DFT results

Y2Sc3AlN6 (space group P3m1, trigonal) (+1.5% biaxial strain in the (0001) plane, other dimensions held) was studied in LDA, where its strain energy equals 7.826 meV/atom and its average in-plane stress (σ_xx + σ_yy)/2 (tensile > 0) equals 7.310 GPa. ordered Sn0.5Ge0.25Si0.25 (space group Pmm2, orthorhombic) (+3% biaxial strain in the (001) plane, other dimensions held) was studied in LDA, where its strain energy equals 19.14 meV/atom and its average in-plane stress (σ_xx + σ_yy)/2 (tensile > 0) equals 3.579 GPa. wurtzite ZnS (space group P63mc, hexagonal) (+2% biaxial strain in the (0001) plane, other dimensions held) was studied in PET-MAD-S 1.6 (machine-learned potential), where its strain energy equals 8.394 meV/atom and its average in-plane stress (σ_xx + σ_yy)/2 (tensile > 0) equals 3.292 GPa. In3As2Sb (space group P1, triclinic) (+0.75% biaxial strain in the (010) plane) was studied in LDA, where its strain energy equals 1.105 meV/atom and its average in-plane stress (σ_xx + σ_yy)/2 (tensile > 0) equals 0.786 GPa.